With r2SCAN, we obtain for hexagonal TaN in #189 an E_f of -1.35 eV atom⁻¹. In the lab, TaN (phase not stated) shows a formation enthalpy of -252.3 kJ/mol (298 K).

Calculations on Ti3P in P42/n with RPBE//rev-vdW-DF2 (remark: not checked against measurements) yield an E_f (from solid Ti and black phosphorus) of -0.85 eV atom⁻¹.

Calculations on triclinic Ti₄O₇ in #2 with r2SCAN+rVV10//rev-vdW-DF2 (remark: not checked against measurements; open d shells are described poorly without a U) yield an E_f of -3.33 eV atom⁻¹. As measured, it has a formation enthalpy of -3389.6 kJ/mol (298 K).

Calculations on high-pressure orthorhombic WO₂ with RPBE//rev-vdW-DF2 (remark: not checked against measurements) yield an E_f of -1.71 eV atom⁻¹. In experiments on WO2 (P21/c), the formation enthalpy is -589.5 kJ/mol (298.15 K).

Calculations on orthorhombic Rh₃Si₄ in #62 with optB88-vdW//rev-vdW-DF2 yield an E_f of -0.61 eV atom⁻¹.

With r2SCAN+rVV10//rev-vdW-DF2, we obtain for alpha-B₆O (remark: not checked against measurements) an E_f (from α-boron and O₂ gas) of -0.76 eV atom⁻¹.

Calculations on tetragonal TiTaN₂ in #141 (chemically ordered alloy) with RPBE on r2SCAN geometries yield an E_f of -1.12 eV atom⁻¹.

With RPBE//rev-vdW-DF2, we obtain for MoAl4 in Cm an E_f of -0.24 eV atom⁻¹.

With rev-vdW-DF2, we obtain for hP12-WB2 in P63/mmc (remark: not checked against measurements) an E_f of -0.34 eV atom⁻¹.

With r2SCAN+rVV10 on rescaled r2SCAN geometries, we obtain for cubic Ni₃Al in #221 (remark: run without spin, though r2SCAN would give the crystal moments) an E_f of -0.41 eV atom⁻¹. In experiments on it, the formation enthalpy is -0.408 eV/atom (Cu3Au type).

With RPBE//rev-vdW-DF2, we obtain for tetragonal CuO in #131 (remark: not checked against measurements; open d shells are described poorly without a U) an E_f of -0.45 eV atom⁻¹. Experimentally, CuO (tenorite, C2/c) has a formation enthalpy of -157.3 kJ/mol (298 K).

Calculations on hexagonal WC in #187 with optB86b-vdW on r2SCAN geometries yield an E_f (against diamond) of -0.25 eV atom⁻¹.

Calculations on rutile NiF2 in P42/mnm with RPBE//rev-vdW-DF2 (remark: not checked against measurements; open d shells are described poorly without a U) yield an E_f of -1.65 eV atom⁻¹. Measurements on it find a formation enthalpy of -2.25 eV/atom (298 K).

Calculations on γ-brass Co₂Zn₁₁ with r2SCAN+rVV10//rev-vdW-DF2 (remark: not checked against measurements) yield an E_f of -0.07 eV atom⁻¹.

Calculations on Pt6Si5 in P21/m with r2SCAN+rVV10//rev-vdW-DF2 yield an E_f of -0.70 eV atom⁻¹.

With optB88-vdW//rev-vdW-DF2, we obtain for sigma-phase Nb₂Al an E_f of -0.28 eV atom⁻¹.